{"compound": "O vacancy near the Al₂O₃/As-terminated GaAs(001) interface", "system": "5.9 Å into the amorphous Al2O3 from interface 1, the upper As-terminated (001) face of GaAs against Al2O3, at a site bonded to 3 Al", "method": "HISS", "remark": "one site in one model; one charge is only metastable; includes a wider rearrangement of the stack; not converged with the cell's size; a lower structure may be missing; the same calculation in HSE06 missed its lab check", "(+2/0) charge transition level above the VBM of GaAs [eV]": -0.54}
{"compound": "arsenic vacancy near the HfO₂/GaAs(110) interface", "system": "5.0 Å into the GaAs from interface 1, the upper (110) face of GaAs against HfO2, at a site bonded to 4 Ga", "method": "HSE06", "remark": "one site in one model; a metastable level; this method missed its lab check", "(+3/+2) charge transition level above the VBM of GaAs [eV]": 0.11, "trap level (+3/+2) below E_C of GaAs [eV]": 1.14, "defect level (+3/+2) above E_V of a-HfO₂ [eV]": 3.54, "trap level (+3/+2) below E_C of a-HfO₂ [eV]": 2.02, "(+1/0) charge transition level above the VBM of GaAs [eV]": 0.79, "trap level (+1/0) below E_C of GaAs [eV]": 0.46}